monoclinic KLiMnO₂ [#12], neutral Li monovacancy (V_Li), cell size N_atoms = 30 / DFT (LDA) / average outward breathing displacement of the defect's nearest neighbours 0.220 Å / max. displacement of host atoms 0.442 Å
trigonal SnSi₄C₅ [#156] / DFT (PBE) / calculated largest energy gap near the Fermi level 0.769 eV / calculated gap between the highest occupied and lowest unoccupied levels 0.769 eV
elpasolite Rb2NaYF6 [Fm-3m], Zr substituting for Y, 1 in 4 / DFT (r2SCAN) (remark: doubtful) / calculated largest energy gap near the Fermi level 7.473 eV
Ca4BiAs [I4mm], Ni substituting for As, 1 in 5 / DFT (PBEsol) / lattice constant a 4.653 Å / c lattice constant 16.29 Å / mean dopant–neighbour distance over the 9 closest atoms 3.200 Å / per-atom volume change ΔV/V_0 -0.036 %
orthorhombic In₃Al₂As₂Sb₃ (100) surface [#44], thickness t = 8.9 Å / DFT (PBE) / surface formation energy 0.42 J/m²
zincblende SiSn (110) surface, slab thickness 6.4 Å, H-passivated / RPBE / electron affinity χ 3.06 eV
Ga4As3Sb [Cm] / SevenNet-l3i5 (machine-learned potential) / volume 25.2 Å³/atom
rhombohedral BiSbSe₂Te [#160], freestanding sheet, 1L / r2SCAN+rVV10 / cleavage energy 0.31 J/m²
rhombohedral BeTiCTe [#160] / DFT (PBEsol) / mean density of states in a window of roughly ±0.2 eV centred on E_F 0.647 states/eV per atom / Fermi-surface average of v_F 3.396 10⁵ m/s
LuAuSn [F-43m], (110) surface, 9.3 Å film / DFT (PBEsol) / work function 4.05 eV
Si2AsP, neutral As-on-P antisite (site 1 of 3) in a sheet, 36-atom cell, from the pure elements / PET-OMat-S (machine-learned potential) / ΔE_f 0.18 eV
rhombohedral Al₅PAs₄ (11-20) surface [#160], thickness t = 8.0 Å / DFT (PBE) / surface formation energy 0.72 J/m²
tetragonal In₂SbAs [#115], neutral antisite In on the Sb sublattice (In_Sb), biaxially strained by +2% in the (001) plane, cell of 32 atoms / PBE+D3(BJ) / calculated gap between the highest occupied and lowest unoccupied levels 0.000 eV
orthorhombic HfZr₂TiS₈ [#21] / DFT (PBE) (remark: doubtful: it includes the strain energy of another functional's geometry) / formation energy -1.37 eV per atom
rhombohedral Al₅P₂As₃ [#160], Si substituting for Al (Si_Al) (site 3 of 5), 1 in every 15 substituted / DFT (PBEsol) (remark: doubtful: it relaxed to a cell whose proportions differ from the given one's by over 8%) / substitution energy 1.61 eV
monoclinic Li₂SiGeTa₂O₁₀ [#5] / SevenNet-l3i5 (machine-learned potential) / formation energy -2.54 eV per atom
hexagonal Ti₄InAlC₂ [#187], neutral antisite Ti on the In sublattice (Ti_In), in-plane strain: -1.5% biaxial, plane: (0001), cell size: 32 atoms, μ_i = μ_i(pure element) / DFT (LDA) (remark: doubtful: it includes the strain energy of another functional's geometry) / ΔE_f 1.19 eV
tetragonal Zr₂GeSiO₈ [#82] / HSE03 / calculated largest energy gap near the Fermi level 5.457 eV / calculated gap between the highest occupied and lowest unoccupied levels 5.457 eV
CdI2-type NiO₂, freestanding sheet, 4-layer-thick film / DFT (r2SCAN) / electron affinity χ 7.34 eV
trigonal Hf₃ZrSe₈ [#164] / PBE+D3(BJ) / volume 24.3 Å³/atom
Na6MnCl8 [Fm-3m], neutral Na vacancy, 30-atom cell / DFT (r2SCAN) / total magnetization of the cell 9 Bohr magnetons / largest on-site spin moment 4.008 Bohr magnetons
orthorhombic Sr₅CdO₆ [#47], neutral Sr monovacancy (V_Sr) (site 1 of 3), 24-atom supercell, elemental reference states / DFT (PBEsol) / ΔE_f 8.16 eV
Li2Pd3SN8 [R-3m] / DFT (r2SCAN) / formation energy 0.82 eV per atom
monoclinic Ni₂GeSi (010) surface [#11], thickness t = 5.1 Å / DFT (PBE) (remark: doubtful: it includes the strain energy of another functional's geometry) / surface formation energy 1.58 J/m²